crystal, space group, theory, mean Bader atomic volume of nickel [Å3]
NiPd₃, "Cmcm, No. 63", r2SCAN, 11.2